Simulation summary

RuF5 on Ru(0001) with 9.8 preadsorbed O atoms per nm², supercell area of 1.02 nm² by r2SCAN+rVV10//rev-vdW-DF2 (remark: the same calculation in rev-vdW-DF2 missed its lab check on clean surfaces; it binds differently on the clean surface) -> ΔΔE_ads vs. clean surface (positive = weaker binding) 2.30 eV
CH3CH2OH adsorbed on Ir(111) precovered with 2.5 Me-amd per nm², 1.61 nm² cell, Me-amd: N,N'-dimethylacetamidinate by optB88-vdW//rev-vdW-DF2 (remark: the same calculation in rev-vdW-DF2 missed its lab check on clean surfaces; the clean surface's cell may differ in width; it binds differently on the clean surface) -> ΔΔE_ads vs. clean surface (positive = weaker binding) -0.12 eV
MoO2Cl2 adsorbed on Mo(321) precovered with 5.4 Si per nm², 1.11 nm² cell by RPBE//rev-vdW-DF2 (remark: the same calculation in rev-vdW-DF2 missed its lab check on clean surfaces; it may split as it lands; an adsorbed state may be short-lived) -> ΔΔE_ads vs. clean surface (positive = weaker binding) 2.13 eV
Rh(acac)(cod) adsorbed on Rh(111) precovered with 11.4 Al per nm², 1.57 nm² cell, acac: acetylacetonate, cod: 1,5-cyclooctadiene by RPBE//rev-vdW-DF2 (remark: the same calculation in rev-vdW-DF2 missed its lab check on clean surfaces; a bond is so stretched that an adsorbate may be little more than its pieces; the layer has a lower arrangement that the search missed; the search may have missed a lower arrangement of the layer; it binds differently on the clean surface) -> ΔΔE_ads vs. clean surface (positive = weaker binding) -2.32 eV
SiH3SiH2SiH2 adsorbed on the Si-terminated TaSi2(10-12) surface precovered with 11.8 Si atoms/nm², supercell area of 1.53 nm² by rev-vdW-DF2 (remark: this method missed its lab check on clean surfaces; an adsorbed state may be short-lived) -> ΔΔE_ads vs. clean surface (positive = weaker binding) 0.57 eV
NiCl2 adsorbate on Si-terminated NiSi2(111) bearing 8.7 Cl atoms nm⁻², supercell area of 1.15 nm² by r2SCAN+rVV10//rev-vdW-DF2 (remark: the same calculation in rev-vdW-DF2 missed its lab check on clean surfaces; the surface itself rearranges; it may split as it lands) -> ΔΔE_ads vs. clean surface (positive = weaker binding) 2.38 eV
AlH(CH3)2 adsorbed on Al-terminated RuAl(100) precovered with 2.5 (EtCp) per nm², 1.61 nm² cell by RPBE//rev-vdW-DF2 (remark: the same calculation in rev-vdW-DF2 missed its lab check on clean surfaces; the layer rearranges into a higher form than its reference, and a lower one may exist; the search may have missed a lower arrangement of the layer; the clean surface's cell may differ in width) -> ΔΔE_ads vs. clean surface (positive = weaker binding) 1.48 eV
Si2H6 adsorbed on Ni/Si-terminated NiSi(111) precovered with 1.9 Me-amd per nm², 1.54 nm² cell, Me-amd: N,N'-dimethylacetamidinate by rev-vdW-DF2 (remark: this method missed its lab check on clean surfaces; an adsorbed state may be short-lived; the search may have missed a lower arrangement of the layer; the clean surface's cell may differ in width; it binds differently on the clean surface) -> ΔΔE_ads vs. clean surface (positive = weaker binding) -0.02 eV
SiHI2 adsorbed on Si-terminated MnP-type RhSi(011) (axes b < a < c) precovered with 4.4 CH2CHCH2 per nm², supercell area of 1.58 nm² by rev-vdW-DF2 (remark: this method missed its lab check on clean surfaces; the layer rearranges into a higher form than its reference, and a lower one may exist; an adsorbed state may be short-lived) -> ΔΔE_ads vs. clean surface (positive = weaker binding) 1.11 eV
Al(C2H5)3 adsorbed on the Al-terminated Al3Ta(110) surface precovered with 17.2 Al atoms/nm², supercell area of 1.4 nm² by RPBE//rev-vdW-DF2 (remark: the same calculation in rev-vdW-DF2 missed its lab check on clean surfaces; an adsorbed state may be short-lived; it may split as it lands) -> ΔΔE_ads vs. clean surface (positive = weaker binding) 0.26 eV
atomic Co adsorbed on Al/Co-terminated CoAl(110) precovered with 6.6 Cl per nm², supercell area of 0.91 nm² by optB88-vdW//rev-vdW-DF2 (remark: the same calculation in rev-vdW-DF2 missed its lab check on clean surfaces; the program warned about an electronic state) -> ΔΔE_ads vs. clean surface (positive = weaker binding) -0.07 eV
NbI5 adsorbed on Si-terminated NbSi2(10-12) precovered with 6.5 CH3 per nm², 1.53 nm² cell by RPBE//rev-vdW-DF2 (remark: the same calculation in rev-vdW-DF2 missed its lab check on clean surfaces; the surface itself rearranges; includes a transfer of charge that depends on the cell, and is probably overstated; an adsorbed state may be short-lived; it may split as it lands; may include a further rebuilding of the surface; it binds differently on the clean surface) -> ΔΔE_ads vs. clean surface (positive = weaker binding) 1.46 eV
AlI3 adsorbed on Al/Ni-terminated NiAl(110) precovered with 2.4 acac per nm², 1.64 nm² cell, acac: acetylacetonate by rev-vdW-DF2 (remark: this method missed its lab check on clean surfaces; it may split as it lands; the clean surface's cell may differ in width) -> ΔΔE_ads vs. clean surface (positive = weaker binding) 0.49 eV
SiH3SiH2 adsorbed on the Si-terminated Mo3Si(110) surface precovered with 14.8 Si atoms/nm², supercell area of 1.35 nm² by RPBE//rev-vdW-DF2 (remark: the same calculation in rev-vdW-DF2 missed its lab check on clean surfaces; an adsorbate has partly split; the layer has a lower arrangement that the search missed) -> ΔΔE_ads vs. clean surface (positive = weaker binding) 1.21 eV
SiHCl3 on the Si-terminated TiSi2(111) slab (Strukturbericht C54, initial Br adatom density 8.8 per nm²), supercell area of 1.36 nm² by RPBE//rev-vdW-DF2 (remark: the same calculation in rev-vdW-DF2 missed its lab check on clean surfaces; the surface itself rearranges; a pose with a barely broken bond is lower; an adsorbed state may be short-lived; the layer has a lower arrangement that the search missed; the search may have missed a lower arrangement of the layer; may include a further rebuilding of the surface; the layer is metastable) -> ΔΔE_ads vs. clean surface (positive = weaker binding) -0.02 eV
atomic H adsorbed on Si-terminated CoSi2(111) precovered with 3.4 acac per nm², 1.49 nm² cell, acac: acetylacetonate by optB88-vdW//rev-vdW-DF2 (remark: the same calculation in rev-vdW-DF2 missed its lab check on clean surfaces; the surface itself rearranges; the layer rearranges into a lower form than its reference; the clean surface's cell may differ in width) -> ΔΔE_ads vs. clean surface (positive = weaker binding) 0.11 eV
SiH3SiH2 adsorbed on Si-terminated IrSi(011) (axes b < a < c) precovered with 5.1 F per nm², 1.57 nm² cell by optB88-vdW//rev-vdW-DF2 (remark: the same calculation in rev-vdW-DF2 missed its lab check on clean surfaces; a bond is so stretched that an adsorbate may be little more than its pieces; an adsorbate has partly split) -> ΔΔE_ads vs. clean surface (positive = weaker binding) 0.19 eV
Sc(Me-amd)3 adsorbed on Al/Sc-terminated Al3Sc(111) precovered with 2.0 Me-amd per nm², 2.03 nm² cell, Me-amd: N,N'-dimethylacetamidinate by rev-vdW-DF2 (remark: this method missed its lab check on clean surfaces; it binds differently on the clean surface) -> ΔΔE_ads vs. clean surface (positive = weaker binding) 1.83 eV
atomic H adsorbed on Al-terminated θ-CuAl2(001) precovered with 13.7 H per nm², supercell area of 1.83 nm² by r2SCAN+rVV10//rev-vdW-DF2 (remark: the same calculation in rev-vdW-DF2 missed its lab check on clean surfaces; the surface itself rearranges; may include a further rebuilding of the surface; the clean surface's cell may differ in width) -> ΔΔE_ads vs. clean surface (positive = weaker binding) -0.07 eV